| formula | case | method | remark | result |
|---|---|---|---|---|
| alpha-silicon nitride | N-site P (P_N), 6c site, 3-fold coordinated by silicon, average site–Si distance 1.73 Å | hybrid DFT (HSE06) | - | shortest P–N separation, defect charge +2 1.93 Å; off-center displacement of P (charge state +2) 0.99 Å; shortest P–Si separation, defect charge +1 2.11 Å; off-center displacement of P (charge state +1) 0.53 Å; shortest P–Si separation, defect charge 0 2.08 Å; off-center displacement of P (charge state 0) 0.67 Å |
| one Xe atom on free-standing graphene with a six-atom hole (one ring) whose 6 rim atoms each carry one H | - | HSE06-D3(BJ) on r2SCAN+rVV10 geometries | r2SCAN+rVV10 missed its lab check on the few such cases measured | E_ads (physisorption, negative = bound) -0.235 eV |
| surface step IrF2* + H* → IrF* + HF* on the Al/Ir-terminated (110) face of IrAl | - | harmonic transition-state theory on optB88-vdW//rev-vdW-DF2 | the same calculation in rev-vdW-DF2 missed its lab check on barriers; the surface itself rearranges; a lower path, on which other bonds change too, may exist; only an estimate, as no saddle converged; further bonds break past the saddle | log10 of the forward rate constant in s⁻¹ at 200 °C, per site at unit coverages -0.6; log10 of the forward rate constant in s⁻¹ at 300 °C, per site at unit coverages 1.7; log10 of the forward rate constant in s⁻¹ at 400 °C, per site at unit coverages 3.4; log10 of the reverse rate constant in s⁻¹ at 300 °C, per site at unit coverages 6.2 |
| transition state in the aqueous oxidation of the Si-Si bond of SiH(SiH3)(OH)-SiH3 (a cluster model of silicon) by H2O2 | 3 further explicit waters, etchant at 1 mol/L, one-step oxidation; at this point: 2 Si-O bonds form, Si-Si breaks, O-O breaks and 2 H transfers | B3LYP-D4/C-PCM | - | length of the Si–Si bond to the leaving group 2.477 Å; magnitude of the imaginary vibrational frequency 406 cm⁻¹; length of the partially formed Si-O bond 1.783 Å; angle between the forming bond and the leaving-group bond 72 ° |
| uncovered (0001) face of ruthenium | surface Ru atom (bonded to 9 Ru, and to N of the adsorbate; 0.1 Å above the adsorbate-free surface's top heavy atom) beside intact adsorbed Hf(NEtMe)4, adsorbed at an areal density of 0.63/nm² | PBEsol ΔSCF on r2SCAN+rVV10 geometries | its lab check passed, but had no case like this | Ru 3d5/2 XPS peak position on a Fermi-referenced binding-energy scale calibrated with one measured line 279.80 eV; Ru 3d5/2 chemical shift referenced to the substrate's own Ru 3d5/2 line -0.20 eV |
| Cl-covered Ge(111) | reaction H(g) + Cl* → HCl(g) (abstraction by a radical) at a surface Ge atom, 1.25 nm² supercell | RPBE//r2SCAN+rVV10 | not checked against measurements | E_ads before reaction (negative = bound) 0.02 eV; net reaction energy including product desorption, from separated reactants to separated products -1.37 eV; product-complex energy relative to the separated reactants (products adsorbed, not yet desorbed) -1.29 eV; E_des (product) -0.07 eV |
| complex formation step C3H4N2 + [Ru(C3H4N2)(H2O)5]³⁺ ⇌ [Ru(C3H4N2)2(H2O)4]³⁺ + H2O in aqueous medium | ligand, in any protonation state: pyrazole | ωB97M-V/SMD//B3LYP-D4 with no outer waters | this method missed its lab check; the method's mean absolute error on like measurements is 8.1 log units | log10 K_assoc at T = 25 °C 7.8; standard reaction Gibbs energy at 25 °C -44.3 kJ/mol |
| the gas-phase dissociative ionization e⁻ + SiF(OH)2 → Si(OH)2 + F⁺ + 2 e⁻ | - | CCSD(T)//ωB97X-D3(BJ) | not checked against measurements | 0 K thermochemical threshold energy 21.87 eV |
| NH4⁺-assisted Si–O cleavage by aqueous HF2⁻ in the Si(OH)3-OSiH3 model of SiO2 | microsolvated by 3 additional H2O, c(preassociated etchant) = 1 mol/L, associative path | ωB97M-V/C-PCM//B3LYP-D4 | this method missed its lab check | Gibbs free energy barrier at 25 °C (largest rise from the reactants or any preceding minimum) 52.1 kJ/mol; log10(k_Eyring/s⁻¹) per bond at 25 °C with 1 mol/L pre-associated etchant 3.7 |
| Hf-doped SrTiO3 perovskite (1 Hf replacing Ti per 4 f.u.) | (001) layer strained to match SrMoO3 in plane, space group P1, pseudocubic setting with a ≤ b | DFT (LDA) | not checked against measurements; for one orientation of the dopants; the cell is polar, so this may be a frozen ferroelectric's response; omits the quantum motion that keeps real SrTiO3 non-polar; includes local shifts around the defects | P_ionic from formal oxidation states 13.5 μC/cm2 |
| gas-phase dissociative ionization e⁻ + Te(NH2)(NEtMe) → Te(NH2) + NEtMe⁺ (rearranged) + 2 e⁻ | - | PBE0-D3(BJ)//ωB97X-D3(BJ) | not checked against measurements | 0 K thermochemical threshold energy 7.02 eV |
| phosphorus at the coincidence interface of rhodium (111) with silicon-terminated 3C-SiC(111) | 1 solute per 0.75 nm², 4:3 surface unit cell match, twist angle 30°, SiC strain 0.7% and 0.7% | DFT (r2SCAN) | not checked against measurements; an idealized interface, with no sites tried inside the SiC | solute segregation energy to the lowest-energy site from a substitutional site in bulk Rh (negative if bound) -0.68 eV |
| monoclinic hafnium dioxide | Hf-site Mo (Mo_Hf), charge 0, spin 1, about C1 symmetry, nucleus: O with 2 Hf at 2.04 to 2.11 Å and 1 Mo at 2.05 Å, 2.05 Å from the atom with the most spin | DD-PBE0 on HSE06 geometries | - | isotropic ¹⁷O hyperfine constant A_iso 1.55 MHz; ¹⁷O dipolar hyperfine coupling T (A∥ = a_iso + 2T) -3.31 MHz; ¹⁷O quadrupole coupling constant -2.99 MHz; Voronoi atomic spin population ρ 0.077 electrons |
| Cu2O(100) with 5.6 bridging OH per nm² (a model of copper's native oxide) | reaction Hf(NMe2)4 → Hf(NMe2)3* + NMe2* (Hf(NMe2)4 = tetrakis(dimethylamido)hafnium) at a full inhibitor layer of 3-hexyne (bound by hexyne + H* → C6H11*; 2.8 per nm²), 1.43 nm² cell, gas at 10 Pa | transition-state theory on r2SCAN+rVV10 | not checked against measurements; a higher saddle may lie on the way; a product has no bond to the surface, and might desorb; a surface atom is drawn up, over an unknown barrier; an unconfirmed saddle; the product can fall back, so it assumes a further step that takes 1 s; with estimated vibrations | base-10 logarithm of the per-site net rate in s⁻¹ at 150 °C, assuming no competing reactions -26.4; base-10 logarithm of the per-site net rate in s⁻¹ at 250 °C, assuming no competing reactions -24.8; base-10 logarithm of the per-site net rate in s⁻¹ at 350 °C, assuming no competing reactions -23.7 |
| an isolated pair of neutral C and Ni atoms | lowest electronic state found, head-on collision, by centre-of-mass energy | scalar-relativistic ωB97M-V | not checked against measurements | r_min(E = 1 eV) 1.234 Å; r_min(E = 3 eV) 1.177 Å; r_min(E = 10 eV) 1.054 Å; r_min(E = 30 eV) 0.888 Å; r_min(E = 100 eV) 0.691 Å; r_min(E = 300 eV) 0.524 Å |
| α-cristobalite SiO2(101) surface with a single-silanol density of 4.9 nm⁻² | reaction O-H* + B(OEt)3 → O-B(OEt)2* + EtOH (first ligand exchange), 1.63 nm² supercell | ωB97M-V//r2SCAN+rVV10 | r2SCAN+rVV10 missed its lab check on barriers; a higher saddle may lie on the way | activation barrier from the adsorbed state 1.15 eV; transition-state energy relative to the separated reactants 0.05 eV; barrier for the back reaction of the adsorbed products 1.05 eV; Ea,overall incl. desorption (largest energy increase from any state to a later one) 1.15 eV |